Simulation summary

formula & symmetry & case & functional & remark & density of states within about 0.2 eV of the Fermi level [states/eV per atom] \\
\hline
PbSnP2 & P-6m2 & - & rSCAN & doubtful & 0.184 \\
GeBiSbTe₄ & R3m, #160 & +1.6% biaxial strain in the (0001) plane, other dimensions held & DFT (LDA) & - & 0.168 \\
Pt₃Cd₃Ga₂ & Pmm2, #25 & -0.8% uniaxial strain along [001] & r2SCAN+rVV10 & - & 0.315 \\
TaTiS₂Se₂ & P6̄m2, #187 & - & DFT-PBE & - & 0.481 \\